Task: estimate the r²SCAN+rVV10 result for VHfNaSe4 (space group No. 8).
Answer: magnitude of the Hf quadrupole coupling constant 397 MHz, highest-frequency Hf NQR line 83.5 MHz, vanadium electric field gradient (V_zz) -7.35 ×10²¹ V/m², EFG asymmetry (V) 0.44, magnitude of the V quadrupole coupling constant 9.24 MHz and highest-frequency V NQR line 1.94 MHz